When a Zn atom (neighbours O at 1.91, 1.93 and 2.08 Å; H at 1.61 Å; nearest metal Zn at 2.83 Å; 1.61 Å from the defect) at interstitial H (charge -1; as H on metal; nearest metals Zn at 1.6 Å, Zn at 1.7 Å, Ga at 3.0 Å, In at 3.1 Å and Zn at 3.1 Å) in underdense amorphous InGaZnO4 of density 5.24 g/cm³ is calculated with HSE06 on r²SCAN geometries (remark: such values missed their lab check; a learned potential made the glass; usually not the lowest form at this charge; includes a lasting rearrangement of the glass), the quadrupole coupling C_Q of ⁶⁷Zn is 22.5 MHz and the field-gradient asymmetry η is 0.17.